Calculated properties

Crystal; Symmetry; Case; Method; Result; observed
CS2; P42/mnm; -; vdW-DF2; calculated minimum direct band gap 2.718 eV; -
TiV₃Mn₈; #115; -; PET-OMat-S (machine-learned potential); minimum optical phonon frequency ω_min at the Γ point (imaginary modes negative) 134.5 1/cm; -
delafossite AgAlO₂; #166; -0.8% uniaxial strain along [1-100]; HSE06 hybrid DFT; "a-axis lattice constant 2.873 angstrom; c-axis lattice parameter 18.34 angstrom; ρ 6.305 g cm⁻³; mean NN distance 1.958 angstrom; d_min(Al–first shell) 1.910 angstrom; longest Al bond length in the first coordination shell 1.922 angstrom"; unstrained AgAlO2 (R-3m): a = 2.89, c = 18.27 Å
Cs2ZnSi; Cmcm; -; PET-MAD-S 1.6 (machine-learned potential); mean atomic volume 37.8 A^3/atom; -
Mg₂AlNbO₆; #225; -; r2SCANh; calculated minimum direct band gap 3.235 eV; -
IrMn3Ag2; Pm; -3% biaxial strain in the (001) plane; GGA-PBEsol; "a-axis lattice constant 4.488 angstrom; b-axis lattice constant 4.385 angstrom; c-axis lattice parameter 4.895 angstrom; ρ 11.11 g cm⁻³; mean NN distance 2.595 angstrom; d_min(Ir–first shell) 2.553 angstrom"; -
CaZrTi₂O₇; #5; -; MACE-MPA-0+D3(BJ) (machine-learned potential); "G_VRH 38.79 GPa; Young's modulus (Voigt–Reuss–Hill average) 105.0 GPa; Poisson's ratio from the Hill-averaged bulk and shear moduli 0.353; longitudinal wave speed cL in a polycrystal 6.909 km/s; vt (polycrystal) 3.292 km/s; θD from the mean sound velocity 454.2 K"; -
RuCuAl3; I4mm; -; PET-OMat-S (machine-learned potential); mean atomic volume 13.8 A^3/atom; -